Simulation summary

Calculations on the (010) surface plane of orthorhombic Ba$_{4}$MgSi$_{2}$N$_{6}$ (Fddd) (N-terminated, with Ba$_{4}$MgSi$_{2}$N$_{4}$ beneath) with r2SCAN meta-GGA yield an onset of empty surface states below the bulk CB edge of 1.29 eV and a mean of the two principal surface stresses (tension positive) of 0.1 N/m. Calculations on the (001) surface plane of triclinic Cu$_{9}$O$_{2}$(PO$_{4}$)$_{4}$(OH)$_{2}$ (P$\bar{1}$) (terminated by O (out of CuO), with CuO, P (out of OP), half a layer of O, half a layer of O, O (out of OP), H, Cu, Cu (out of CuO) and O beneath) with r2SCAN meta-GGA yield an onset of empty surface states below the bulk CB edge of 0.34 eV and a mean of the two principal surface stresses (tension positive) of 1.2 N/m. With r²SCAN+rVV10, we obtain for the (211) surface of cubic K2TeCl6 (Fm-3m) (ending in half a plane of Cl over KTeCl (out of K2TeCl2) and 4 Cl and, on the other side, ending in KCl (out of K2TeCl2) over half a plane of Cl and K2TeCl2) an onset of empty surface states below the bulk CB edge of 0.42 eV and a mean direction-averaged surface stress (tensile positive) of 0.1 N/m. With r²SCAN+U+rVV10, we obtain for the (11-20) surface of CsNiBr3 (P63/mmc) (ending in half a plane of CsNiBr over Br) an onset of empty surface states below the bulk CB edge of 0.90 eV and a mean of the two principal surface stresses (tension positive) of 0.0 N/m. Calculations on the (001) surface of SbPO4 (P21/m) (ending in Sb over 2 O) with r²SCAN+rVV10 yield an onset of empty surface states below the bulk CB edge of 0.29 eV and a mean of the two principal surface stresses (tension positive) of 0.2 N/m. With r²SCAN+U, we obtain for the (10$\bar{1}$) surface plane of monoclinic Nd$_{2}$CoMnO$_{6}$ (P2$_{1}$/c) (O-terminated, with O and O beneath) (remark: 4f levels left out) an onset of empty surface states below the bulk CB edge of 0.62 eV and a mean of the two principal surface stresses (tension positive) of 1.2 N/m. With r²SCAN+U, we obtain for the (2$\bar{1}$$\bar{1}$1) surface plane of trigonal Na$_{14}$Mn$_{2}$O$_{9}$ (P$\bar{3}$) (Na-terminated, with Na and Na$_{3}$Mn beneath) an onset of empty surface states below the bulk CB edge of 0.19 eV and a mean of the two principal surface stresses (tension positive) of 0.9 N/m. Calculations on the (010) surface plane of orthorhombic Nd$_{2}$NCl$_{3}$ (Pbcn) (terminated by 0.5 Cl (out of NCl), with Nd, Cl, NCl$_{0.5}$ (out of NCl) and Cl beneath) with r2SCAN meta-GGA (remark: 4f levels left out) yield an onset of empty surface states below the bulk CB edge of 0.26 eV and a mean of the two principal surface stresses (tension positive) of 0.2 N/m. With r2SCAN meta-GGA, we obtain for the (101) surface of BaLa2PtO5 (P4/mbm) (ending in La over 2 O) an onset of empty surface states below the bulk CB edge of 1.47 eV and a mean of the two principal surface stresses (tension positive) of 1.4 N/m. Calculations on the (100) surface plane of tetragonal NaMgAs (P4/nmm) (NaMgAs-terminated, with NaMgAs beneath) with r2SCAN meta-GGA yield an onset of empty surface states below the bulk CB edge of 0.10 eV and a mean of the two principal surface stresses (tension positive) of -0.2 N/m. Calculations on the (103) surface plane of tetragonal Sr$_{3}$Sc$_{2}$O$_{6}$ (I4/mmm) (Sr-terminated, with 2 O beneath) with r2SCAN meta-GGA yield an onset of empty surface states below the bulk CB edge of 0.51 eV and a mean of the two principal surface stresses (tension positive) of 1.0 N/m. Calculations on the (31$\bar{1}$) surface plane of monoclinic Ba$_{2}$Hf$_{3}$O$_{8}$ (C2/m) (O-terminated, with O and Hf beneath) with r2SCAN meta-GGA yield an onset of empty surface states below the bulk CB edge of 0.11 eV and a mean of the two principal surface stresses (tension positive) of 0.3 N/m. Calculations on the (0001) surface of delafossite LuAgO2 (R-3m) (ending in half a plane of Ag over O) with r2SCAN meta-GGA yield an onset of empty surface states below the bulk CB edge of 1.17 eV and a mean of the two principal surface stresses (tension positive) of 0.4 N/m. With r2SCAN meta-GGA, we obtain for the (110) surface plane of orthorhombic Bi$_{2}$MoO$_{6}$ (Pca2$_{1}$) (O-terminated, with BiO$_{2}$ beneath) an onset of empty surface states below the bulk CB edge of 0.15 eV and a mean of the two principal surface stresses (tension positive) of -0.4 N/m. Calculations on the (01$\bar{1}$5) surface plane of 3R-CuGaO$_{2}$ (terminated by half a layer of Cu, with O beneath) with r2SCAN meta-GGA yield an onset of empty surface states below the bulk CB edge of 0.24 eV and a mean of the two principal surface stresses (tension positive) of 1.3 N/m. With r2SCAN meta-GGA, we obtain for the (101) surface plane of tetragonal Sr$_{2}$Cu$_{2}$ZnO$_{2}$S$_{2}$ (I4/mmm) (terminated by half a layer of ZnO, with S beneath) an onset of empty surface states below the bulk CB edge of 0.16 eV and a mean of the two principal surface stresses (tension positive) of 1.3 N/m.